AuCoO$_{6}$Y$_{2}$ (#148) was studied in GGA-PBEsol (remark: doubtful), where its calculated band gap equals 0.2 eV.

Within DFT-LDA, S$_{6}$Sn$_{2}$Ti (#162) is found to have a calculated band gap of 0.0 eV.